First-principles data

| Crystal | Symmetry | Case | Theory | Remark | Result | measured |
|---|---|---|---|---|---|---|
| orthorhombic calcium titanium trioxide | - | scandium replacing calcium, 1 in 8 | DD-RSH-CAM | doubtful | total spin moment per cell 0.500 μB; maximum spin magnetic moment on a single atom 0.058 μB | - |
| SrHg3 | No. 194 | (0001) surface, 5.1 Å film | DFT (r2SCAN) | - | average nearest-neighbor distance 3.243 angstrom; separation of the film's two opposite outermost atomic planes 2.826 angstrom; min. internuclear distance 3.218 angstrom | - |
| Mn2CoO6 | No. 162 | two-dimensional structure, 1 layer | rVV10 | - | E_f -1.46 eV/atom | - |
| ceria (CeO2) | Fm-3m | (111) surface, 6.2 Å film | r2SCAN+SOC | - | γ_surf 0.86 J m-2 | CeO2 (Fm-3m): mean surface energy = 1.16 J/m² (surface enthalpy, anhydrous surface, averaged over facets, calorimetry on nanoparticles) |
| La2Cr2C3 | No. 12 | neutral nitrogen interstitial defect, 28-atom cell | DFT (r2SCAN) | - | electronic DOS in a window of about ±0.4 eV centered on the Fermi energy 0.626 states/eV per atom | - |
| Ti2Ni2Sn | No. 136 | (100) surface, 6.7 Å film | GAM | doubtful: it includes the strain energy of another functional's geometry | γ_surf 2.16 J m-2 | - |
| TaMoCuAl8 | Cm | neutral Cu-on-Al antisite (next to 8 Al, 1 Mo and 3 Ta), 33-atom cell, from the pure elements | r2SCAN+SOC | doubtful: it includes the strain energy of another functional's geometry | formation enthalpy 0.54 eV | - |
| Ga7BAs4Sb4 | No. 38 | - | r2SCAN+D3(BJ) | - | calculated largest spacing between adjacent energy levels near the Fermi level 0.433 eV; calculated HOMO-LUMO gap 0.433 eV | - |
| Ba2Sr2HfSnS8 | Pm | - | DFT-PBEsol | doubtful | directional harmonic mean hole mass ⟨1/mh*⟩⁻¹ 0.629 m_0 | - |
| Cs2YbCl4 | No. 139 | (100) surface, 10.6 Å film | HISS | doubtful: it includes the strain energy of another functional's geometry | γ_surf 0.17 J m-2 | - |
| Y2Al3Si2 | No. 12 | (001) surface, 12.9 Å film | DFT (r2SCAN) | - | electronic DOS in a window of about ±0.2 eV centered on the Fermi energy 0.378 states/eV per atom | - |
| InGaAl3Sb5 | No. 8 | (010) surface, 8.8 Å film | HSE03 | - | calculated energy band gap 1.16 eV | - |
| LiH2SeI | No. 51 | neutral lithium self-interstitial, 40-atom cell, from the pure elements | hybrid DFT (HSE06) | doubtful: it includes the strain energy of another functional's geometry | formation enthalpy -0.20 eV | - |
| MgYNi2Ga2 | No. 164 | (10-10) surface, 3.6 Å film | DFT-PBEsol | - | calculated energy band gap 0.00 eV | - |
| LaYCu2S2Te2 | No. 7 | - | PET-MAD-S 1.6+D3(BJ) (machine-learned potential) | - | S-wave velocity of the polycrystalline material 2.134 km/s; Debye temperature from elastic constants 252.6 K | - |
| Ca2Ni2OF11 | No. 1 | close pair | DFT-PBEsol | doubtful: the cell isn't fully relaxed | total spin moment per cell 2 μB; maximum spin magnetic moment on a single atom 0.752 μB; pair association energy (negative favors association) -0.031 eV | - |
| PtPd2Al | No. 140 | - | PET-OMAD-S (machine-learned potential) | - | E_f -0.68 eV/atom | - |
| CaAgCuSi2 | No. 119 | (100) surface, 8.2 Å film | AM05 | - | electronic DOS in a window of about ±0.2 eV centered on the Fermi energy 0.336 states/eV per atom | - |
| NiAg2Cu2Ir2 | No. 8 | - | DFT (r2SCAN) | - | mean atomic volume 13.8 Å^3/atom | - |
| La5Ge2Te | No. 69 | tin replacing germanium (site 2 of 2), 1 in 8 | DFT (r2SCAN) | - | electronic DOS in a window of about ±0.4 eV centered on the Fermi energy 1.077 states/eV per atom | - |
| KLi2VO4 | No. 121 | - | DFT-PBEsol | - | mean atomic volume 12.3 Å^3/atom | - |
| Cu13Zn3 | P-6m2 | Li substituting for Zn (site 1 of 2), 1 in 9 | HSEsol | - | electronic DOS in a window of about ±0.4 eV centered on the Fermi energy 0.218 states/eV per atom | - |
| Cs5CuBi2 | No. 166 | (11-20) surface, 16.1 Å film | HISS+SOC | - | electron affinity 1.82 eV | - |
| huntite-type ErAl3B4O12 | - | - | hybrid DFT (HSE06) | doubtful | calculated largest spacing between adjacent energy levels near the Fermi level 5.715 eV; calculated HOMO-LUMO gap 5.715 eV | - |
| SrMgIrGe2 | No. 119 | neutral iridium vacancy, 25-atom cell | hybrid DFT (HSE06) | - | electronic DOS in a window of about ±0.4 eV centered on the Fermi energy 0.413 states/eV per atom | - |
| MnCo3 | No. 166 | - | MEAM (force field) | without LO-TO splitting | highest Γ-point phonon frequency 257 cm⁻¹ | - |
| Sc3PdAg3O8 | No. 12 | neutral oxygen vacancy (next to 1 Ag, 1 Pd and 2 Sc), 30-atom cell, from the pure elements | r2SCAN+D3(BJ) | - | formation enthalpy 2.35 eV | - |
| GaSF | - | tin replacing gallium in a sheet, 1 in 12 | BLYP | doubtful | VBM depth below vacuum 6.07 eV | - |
| ScVFe2 | No. 123 | - | DFT (r2SCAN) | - | lattice parameter along the a axis 2.933 angstrom; lattice constant c 6.084 angstrom; crystal density 6.584 g/cm³; average nearest-neighbor distance 2.522 angstrom; min. internuclear distance 2.467 angstrom | - |
| WCrO4 | No. 65 | (010) surface, 13.4 Å film | DFT (r2SCAN) | not the ground state | electron work function 4.73 eV | - |
| MgPdGa | I4mm | - | DFT-PBEsol | without LO-TO splitting | highest Γ-point phonon frequency 297 cm⁻¹ | - |
| Au2Cu | No. 139 | (001) surface, 5.5 Å film | DFT-PBEsol | - | electron work function 5.10 eV | - |